Simulation summary

Task: estimate the r2SCAN+rVV10 result for the ligand transfer F* + Ga(NMe2)3 → NMe2* + GaF(NMe2)2, which hands NMe2 to a top In atom (originally bonded to 6 F) on InF3(01-12) (1.17 nm² cell) (remark: this method missed its lab check on barriers; a higher saddle may lie on the way; a lower path may exist; a structure isn't fully relaxed; its electronic state is in doubt; the product has a lower form; the saddle may be that of another motion).
Answer: overall barrier (largest rise from any state to a later one, desorption included) 4.26 eV

Q: What does RPBE//r2SCAN+rVV10 give for the reaction H(g) + SiH3* → SiH2* + H2(g) (abstraction by a radical) at a surface Si atom on otherwise H-covered 4H-SiC(0001) (a neighbouring Si bears H, 0.98 nm² cell) (remark: r2SCAN+rVV10 missed its lab check on barriers; no saddle was found)?
A: The overall barrier (largest rise from any state to a later one, desorption included) is 0.00 eV.